Computed values

compound, functional, remark, thermochemical threshold at 0 K [eV]
the gas-phase dissociative ionization e⁻ + AlBr2I → AlBrI + Br⁺ + 2 e⁻, PBE0-D3(BJ)//ωB97X-D3(BJ), not checked against measurements, 15.80
gas-phase dissociative electron attachment e⁻ + CuCp(PF3) → CuCp + PF3⁻, ωB97M-V//ωB97X-D3(BJ), not checked against measurements, 2.09
gas-phase dissociative electron attachment e⁻ + ZnCpEt → ZnEt⁻ + Cp, ωB97M-V//ωB97X-D3(BJ), not checked against measurements, 2.28
dissociative attachment process e + AsO(OH) → O⁻ + As(OH) in the gas phase, CCSD(T)//ωB97X-D3(BJ), not checked against measurements, 4.26